We ran r²SCAN on Zr2Pd2Zn (P4/mbm, #127) and found that its interband imaginary permittivity ε″ at 0.5 eV is 69, its interband imaginary permittivity ε″ at 0.75 eV is 55, its interband imaginary permittivity ε″ at 1 eV is 45, its interband imaginary permittivity ε″ at 1.25 eV is 30, its interband imaginary permittivity ε″ at 1.5 eV is 25 and its interband imaginary permittivity ε″ at 2 eV is 17. We ran r²SCAN on La2RhCu4Ga3 (P-4m2, #115) and found that its R at λ = 450 nm is 49 %, its R at λ = 550 nm is 60 %, its R at λ = 633 nm is 63 % and its R at λ = 650 nm is 63 %.